orthorhombic ordered PbSe0.25S0.75 (space group Cmmm, orthorhombic) by AM05 → enthalpy of formation -0.5 eV atom⁻¹
monoclinic As1 B4 Bi1 P1 Sb1 (space group Pm, monoclinic) by mBEEF (remark: doubtful: it includes the strain energy of another functional's geometry) → enthalpy of formation 0.3 eV atom⁻¹
Sr3CaS2Cl4 (space group Pm) by r2SCAN+D3(BJ) → enthalpy of formation -2.7 eV atom⁻¹
tetragonal Ag12In2Sn intermetallic (space group I4/m, tetragonal) by DFT-r2SCAN → enthalpy of formation 0.0 eV atom⁻¹
monoclinic ordered LaIr2Si0.75Ge1.25 (space group C2, monoclinic) by DFT-r2SCAN → enthalpy of formation -1.0 eV atom⁻¹
cubic TiPtCuAl intermetallic (space group F-43m, cubic) by PET-OMat-S (machine-learned potential) → enthalpy of formation -0.7 eV atom⁻¹
orthorhombic MgAuAg3 intermetallic (space group Cmcm, orthorhombic) by MS-PBEl (remark: doubtful: it includes the strain energy of another functional's geometry) → enthalpy of formation -0.3 eV atom⁻¹
monoclinic B2 C1 S3 Zr6 (space group C2/m, monoclinic) by DFT-PBEsol → enthalpy of formation -1.3 eV atom⁻¹
orthorhombic ZrCoGe (zirconium cobalt germanide) (space group Pnma, orthorhombic) by MACE-MPA-0 (machine-learned potential) → enthalpy of formation -0.7 eV atom⁻¹
tetragonal Zr2RuGe2 (zirconium ruthenium germanide) (space group P4/mbm, tetragonal) by r2SCAN+D3(BJ) → enthalpy of formation -0.9 eV atom⁻¹
orthorhombic Ba1 La1 N1 O1 (space group Pmc21, orthorhombic) by WC (remark: doubtful: it includes the strain energy of another functional's geometry) → enthalpy of formation -2.1 eV atom⁻¹
InLuO3 (space group Cmcm) by DFT-HSE06 → enthalpy of formation -2.6 eV atom⁻¹
monoclinic Mo1 Nb1 S2 Se2 (space group Cm, monoclinic) by DFT (LDA) (remark: doubtful: it includes the strain energy of another functional's geometry) → enthalpy of formation -1.0 eV atom⁻¹
monoclinic iridium monosilicide (space group P21/c, monoclinic) by rev-vdW-DF2 (remark: doubtful: it includes the strain energy of another functional's geometry) → enthalpy of formation -0.6 eV atom⁻¹ [measured: IrSi (Pnma): formation enthalpy = -133.89 kJ/mol]
monoclinic C2 Hf1 Mo2 N2 Ta1 (space group C2/m, monoclinic) by DFT-PBEsol → enthalpy of formation -0.7 eV atom⁻¹
β-TaNO (space group P21/c) by DFT-r2SCAN → enthalpy of formation -2.2 eV atom⁻¹